First-principles data

HfSiC2 (Cm, monoclinic) by LAK (remark: doubtful: it includes the strain energy of another functional's geometry) → formation energy -0.21 eV/atom
MoSbF (P-6m2, hexagonal) by PBE+D3(BJ) → formation energy -0.39 eV/atom
AgZnVF6 (P-31c) by PBE+U → formation energy -2.51 eV/atom
HfZrO4 (Cmmm) by GGA-PBE (remark: doubtful: it includes the strain energy of another functional's geometry) → formation energy -3.48 eV/atom